Calculated properties

Calculations on CH2NH2 on Al/Ni-terminated NiAl(110) with optB88-vdW//rev-vdW-DF2 (remark: the same calculation in rev-vdW-DF2 missed its lab check) yield a formation energy w.r.t. CH4(g) + NH3(g) + H2(g) of 0.88 eV.
With DFT (r2SCAN), we obtain for N on O's site in amorphous In-Ga-Zn oxide (In:Ga:Zn = 2:1:2) (at an O site originally bonded to Ga at 1.94 Å, Zn at 1.98 Å, Zn at 1.99 Å, In at 2.22 Å, Fermi level at the conduction band minimum, against ½N2 and ½O2) (remark: a learned potential made the glass; not checked against measurements, and a related check on crystals missed; one site in one model) a defect formation energy, q = -1 of 4.26 eV.
With HISS, we obtain for interstitial O near the interface of amorphous HfO2 on amorphous InGaZn4O7 (1.2 Å into the amorphous HfO2 from interface 1, bonded to 2 O at charge +2, bonded to 2 Hf + 1 Zn at charge -2, Fermi level at the VBM of amorphous InGaZn4O7, against O2 molecules) (remark: one site in one model; the defect moves or rebonds away from this site; not checked against measurements) a formation energy (q = 0) of 0.36 eV and a formation energy (q = -1) of 3.24 eV.
With hybrid DFT (HSE06), we obtain for an intact O2 molecule in the interstitial space of amorphous In–Ga–Zn oxide (In/Ga/Zn = 5/1/6) (at a site beside a void where it rests at charge 0 as a triplet O2 molecule, with O bonded to Zn at 2.41 Å, and O bonded to Zn at 2.44 Å, Zn at 2.47 Å, Fermi level at the conduction band minimum, against O2 gas) (remark: a learned potential made the glass; not checked against measurements, and a related check on crystals missed; without dispersion; one site in one model) a defect formation energy, q = 0 of 1.39 eV, a defect formation energy, q = -1 of 0.74 eV and a defect formation energy, q = -2 of 0.66 eV.
Calculations on a defect of charge +2 consisting of holes self-trapped as a peroxide in amorphous InGaZnO4 obtained by cooling at 270 kelvin per picosecond (mean over sites at the top of the valence band, Fermi level at the conduction band minimum, against the perfect film) with hybrid DFT (HSE06) (remark: a learned potential made the glass; not checked against measurements, and a related check on crystals missed) yield a defect formation energy, q = +2 of 3.54 eV.
With hybrid DFT (HSE06), we obtain for the O-site Cl dopant in amorphous InGaZnO (In/Ga/Zn = 2/3/1) (mean over sites, Fermi level at the conduction band minimum, against ½Cl2 and ½O2) (remark: a learned potential made the glass; not checked against measurements; some of its traps are shallow in r2SCAN, and may ionise in a larger cell) a defect formation energy, q = -1 of 3.21 eV.
Calculations on HfCpN adsorbed on Hf/N-terminated HfN(100) with r2SCAN+rVV10//rev-vdW-DF2 (remark: the same calculation in rev-vdW-DF2 missed its lab check; the program warned about an electronic state) yield a formation energy taking Hf(s), CH4(g), NH3(g) and H2(g) as the reference states of 4.23 eV.
Calculations on an O vacancy holding one H in amorphous In-Ga-Zn oxide (In:Ga:Zn = 1:2:1) (mean over 4 sites with 1 In + 1 Ga + 1 Zn around the site, Fermi level at the conduction band minimum, against ½O2 and ½H2) with hybrid DFT (HSE06) (remark: a learned potential made the glass; not checked against measurements; some of its traps are shallow in r2SCAN, and may ionise in a larger cell) yield a defect formation energy, q = -1 of 4.17 eV.
Calculations on RhO adsorbed on Rh(111) with RPBE//rev-vdW-DF2 (remark: the same calculation in rev-vdW-DF2 missed its lab check) yield a formation energy, ΔE_form, using solid Rh, H2O gas and H2 gas as references of 2.26 eV.
Calculations on the O2 interstitial in amorphous In-Ga oxide with a cation ratio of In:Ga = 1:2 (at a site beside a void where it rests at charge 0 as a triplet O2 molecule, with O bonded to no metal, and O bonded to no metal, Fermi level at the conduction band minimum, against O2 gas) with HSE06 (relaxed in HSE06) (remark: a learned potential made the glass; not checked against measurements, and a related check on crystals missed; without dispersion; one site in one model; includes a lasting rearrangement of the glass) yield a defect formation energy, q = -2 of 0.25 eV.
With r2SCAN+rVV10//rev-vdW-DF2, we obtain for CH3N(CH)NH on Pt(111) (remark: the same calculation in rev-vdW-DF2 missed its lab check) a formation energy w.r.t. CH4(g) + NH3(g) + H2(g) of 3.14 eV.
With HISS, we obtain for O interstitial in amorphous In-Ga-Zn-O (In:Ga:Zn = 1:4:1) (at a site where it rests at charge 0 as a peroxide ion, with O bonded to Ga at 1.89 Å, In at 2.11 Å, and O bonded to Ga at 1.94 Å, Zn at 2.10 Å, Fermi level at the conduction band minimum, against ½O2) (remark: a learned potential made the glass; not checked against measurements, and a related check on crystals missed; a single hole may be bound too weakly; one site in one model) a defect formation energy, q = -1 of -0.60 eV.